| crystal | space group | case | theory | surface energy [J/m²] |
|---|---|---|---|---|
| (110)-oriented CuFeCr₄S₈ surface | F4̄3m, No. 216 | terminated by half a plane of Cr₂S₄ over CuFeCr₂S₄ | r²SCAN | 0.95 |
| (010)-oriented Ca₂SiF₈ surface | C2/m, No. 12 | terminated by 2 F over Ca₂SiF₄ | r²SCAN | 0.33 |
| Hägg carbide (Fe₅C₂) | - | (001) face, terminated by FeC over Fe | r²SCAN | 2.35 |
| SnSiO3 | P2/c | (001) surface, ending in half a plane of O over O, O and Sn2O | r²SCAN | 0.89 |
| (001)-oriented Sr₂WO₅ surface | Pnma, No. 62 | terminated by Sr over O | r²SCAN | 0.69 |
| (010)-oriented Bi₃GaO₆ surface | Cmc2₁, No. 36 | terminated by 2 O over O | r²SCAN | 0.39 |
| (001)-oriented Co₃GaAl₂ surface | P4/mmm, No. 123 | terminated by half a plane of Ga over Co | r²SCAN | 2.50 |
| (100)-oriented W₂FeB₂ surface | P4/mbm, No. 127 | terminated by half a plane of Fe over B | r²SCAN | 3.35 |
| (0001)-oriented YZnGe surface | P6₃/mmc, No. 194 | terminated by half a plane of Y over Ge | r²SCAN | 1.63 |
| (100)-oriented SrHfGe₂O₇ surface | C2, No. 5 | terminated by GeO over O | r²SCAN | 1.39 |
| CdZn4O5 | I-4m2 | (1110) surface, ending in CdZn4O5 over CdZn4O5 | r²SCAN | 1.07 |
| (110)-oriented inverse Heusler Fe₂CoSi surface | F4̄3m, No. 216 | terminated by Fe₂CoSi over Fe₂CoSi | r²SCAN | 2.31 |